Calculated properties

According to r2SCAN meta-GGA, Te₅Y (space group P4/nmm) (element: Te) has an average screening contribution to the Te 3d5/2 shift of 0.24 eV.